First-principles data

Within PBE0-D3(BJ)//ωB97X-D3(BJ), the gas-phase dissociative electron attachment e⁻ + Al(CH2SiMe3)Cl2 → Al(CH2SiMe3)Cl + Cl⁻ (remark: not checked against measurements) is found to have a thermodynamic threshold (T = 0 K) of 1.46 eV.